First-principles data

Q: What does PBE give for HfTi2V2N5 (R3m)?
A: The D(E) averaged from about 0.2 eV below to about 0.2 eV above EF is 0.594 states/eV per atom.

Task: estimate the LDA result for orthorhombic InS (started as Pnnm).
Answer: isotropic shear modulus μ (Hill approximation) 22.11 GPa, Hill Young's modulus EH 56.82 GPa, VRH Poisson's ratio 0.285, polycrystalline P-wave velocity 3.655 km s⁻¹ and transverse elastic wave velocity in the polycrystal 2.004 km s⁻¹